Calculated properties

| Formula | System | Theory | Remark | Result |
|---|---|---|---|---|
| freestanding anatase (I41/amd) TiO₂ (100) slab with 8 cation layers | 2×1 cell, with 7 HF taken up on each face per 72 Å² cell | r2SCAN+rVV10 | not checked against measurements; some molecules are loosely bound and turn easily; sensitive to the arrangement of H; the k-mesh can miss a band edge | electron affinity (EA) based on the bulk conduction band edge, averaged over the top and bottom surfaces 5.92 eV |
| free-standing (011) slab of polar orthorhombic (Pca21) HfO₂ with 8 cation layers | polar axis c, with 3 NH3 taken up on each face per 37 Å² cell | r2SCAN+rVV10 | not checked against measurements; some molecules are loosely bound and turn easily; sensitive to the arrangement of H; the k-mesh can miss a band edge | bulk-based EA of the positively polarized surface -0.32 eV; bulk-referenced electron affinity (negative polarization face) 0.86 eV |
| free-standing ZrO₂ slab (parent phase: monoclinic P21/c, orientation: (-111), cation layers: 5) | with 2 × (O replaced by 2 F) on each face per 44 Å² cell | one-shot HSE06 on r2SCAN+rVV10 orbitals and geometries | not checked against measurements; the k-mesh can miss a band edge | electron affinity χ referenced to the bulk CBM on the side with the higher vacuum level 4.45 eV; electron affinity measured from the bulk EC to the lower of the two surface vacuum levels 3.66 eV |
| freestanding 8-cation-layer (-201) slab cleaved from bulk C2/m β-Ga₂O₃ | indexed on a 12.2 × 3.0 × 5.8 Å cell, bare | one-shot HSE06 on r2SCAN+rVV10 orbitals and geometries | not checked against measurements; the k-mesh can miss a band edge | electron affinity (EA) based on the bulk conduction band edge, averaged over the top and bottom surfaces 5.07 eV |
| a free-standing (001) film of 5 cation layers cut from monoclinic (P21/c) Hf0.5Zr0.5O2 | Hf and Zr in alternate planes, bare | HSE06 on r2SCAN+rVV10 geometries | not checked against measurements; the k-mesh can miss a band edge | electron affinity χ referenced to the bulk CBM on the side with the higher vacuum level 3.02 eV; electron affinity measured from the bulk EC to the lower of the two surface vacuum levels 2.96 eV |
| unsupported w-AlN(10-10) film (P6_3mc, 6 cation layers) | in-plane lattice relaxed, with areas as cut, bare | r2SCAN+rVV10 | not checked against measurements; the k-mesh can miss a band edge | electron affinity (EA) based on the bulk conduction band edge, averaged over the top and bottom surfaces 1.36 eV |
| substrate-free film with 6 layers of cations cut parallel to (001) from a theta-phase Al₂O₃ crystal (C2/m) | indexed on a 11.8 × 2.9 × 5.6 Å cell, at -2% biaxial strain, bare | r2SCAN+rVV10 | not checked against measurements; the k-mesh can miss a band edge | electron affinity (EA) based on the bulk conduction band edge, averaged over the top and bottom surfaces 1.40 eV |
| isolated slab of 5 cation layers cleaved from bulk Fm-3m fluorite CeO₂ parallel to (111) | with 1 × (O replaced by 2 F) on each face per 51 Å² cell | one-shot HSE06 on r2SCAN+rVV10 orbitals and geometries | not checked against measurements; one-shot gaps come out too wide in this compound; the k-mesh can miss a band edge | E_vac − E_CBM averaged over both faces 3.90 eV; theoretical band gap (counting any surface states) 4.37 eV |